Computed values

## rhombohedral Hg₂Cd₃Te₅ (space group R3m, No. 160)
SCAN0 results
computed minimum direct band gap: 1.173 eV

## orthorhombic Be₂CdS₂Se (space group C222, No. 21)
HLE17 results
computed minimum direct band gap: 2.173 eV

## trigonal ScNaSe₂ (space group P3̄m1, No. 164)
DD-PBE0 results
computed minimum direct band gap: 2.837 eV

## rhombohedral SnBaF₆ (space group R3̄m, No. 166)
hybrid DFT (HSE06) results
computed minimum direct band gap: 7.504 eV

## monoclinic Bi₃SbS₃Te₃ (space group Pm, No. 6)
HSE06+D3(BJ) results
computed minimum direct band gap: 0.584 eV

## Ca3PI3 (space group Pmm2)
B1WC results
computed minimum direct band gap: 3.084 eV

## orthorhombic Al₄PAs₃ (space group Amm2, No. 38), at 2 GPa
MGGAC results
computed minimum direct band gap: 2.226 eV

## orthorhombic HgAg₂GeSe₂Te₂ (space group Fmm2, No. 42), -1.5% uniaxial strain along [100]
hybrid DFT (HSE06) results
computed minimum direct band gap: 0.316 eV
strain energy: 0.753 meV per atom
uniaxial stress (+ tensile, − compressive): -0.524 GPa

## SrY2Se4 (space group Fd-3m)
hybrid DFT (HSE06) results
computed minimum direct band gap: 3.193 eV

## rhombohedral InBiO₃ (space group R3c, No. 161)
hybrid DFT (HSE06) results
computed minimum direct band gap: 4.433 eV

## tetragonal GeSi₃ (space group P4̄m2, No. 115), +3% shear strain between [100] and [001]
MN15 results
computed minimum direct band gap: 2.311 eV

## orthorhombic ZrCdO₃ (space group Pnma, No. 62)
DFT (LDA) results
computed minimum direct band gap: 2.506 eV

## orthorhombic GeZr₂TiO₈ (space group Cmm2, No. 35)
B3PW91 results
computed minimum direct band gap: 4.116 eV

## tetragonal MgBa₄Te₅ (space group I4/mmm, No. 139)
DD-RSH-CAM results
computed minimum direct band gap: 2.236 eV

## cubic InN (space group F4̄3m, No. 216)
SCAN0 results
computed minimum direct band gap: 1.424 eV
measured: band gap 0.61 eV (zincblende, direct)

## Pb2Zn2S3Te (space group R3m)
LAK results
computed minimum direct band gap: 1.200 eV